Simulation summary

cubic K3SbS4 (potassium thioantimonate) (I-43m), spin-unpolarized
functional: HSEsol
formation enthalpy: -1.0 eV atom⁻¹

tetragonal In2 Mo1 O6 (P4_2/mnm)
functional: r2SCANh
formation enthalpy: -1.9 eV atom⁻¹

monoclinic Al1 Na1 Te3 (P2_1/c)
functional: r2SCAN+rVV10
formation enthalpy: -0.6 eV atom⁻¹

orthorhombic Fe5 O14 Sr5 (Pmmm)
functional: DFT (r2SCAN)
formation enthalpy: -2.3 eV atom⁻¹

Ba2ZnTeO6 (C2/m)
functional: DFT (r2SCAN)
formation enthalpy: -2.2 eV atom⁻¹

rhombohedral Ba1 Co4 O8 (R-3m)
functional: hybrid DFT (HSE06)
formation enthalpy: -1.5 eV atom⁻¹

tetragonal Cu8 Ga1 (I4/mmm)
functional: DFT (r2SCAN)
formation enthalpy: 0.0 eV atom⁻¹

trigonal In2 O9 Sc4 (P-3c1)
functional: hybrid DFT (HSE06)
formation enthalpy: -3.0 eV atom⁻¹